{"formula": "V2WTi", "sg": "Fm-3m, No. 225", "case": "on the lattice of V2WMo", "xc": "PBEsol", "average distance from each atom to its closest neighbor [Å]": 2.633, "mean distance between the titanium site and the 8 closest atoms [Å]": 2.633}
{"formula": "m-Li2ZrO3", "case": "+1% biaxial strain in the (001) plane, other dimensions held", "xc": "PBE", "average distance from each atom to its closest neighbor [Å]": 2.092, "shortest Li–neighbor distance in the first coordination shell [Å]": 2.062, "largest Li–ligand distance in the first coordination shell [Å]": 2.469}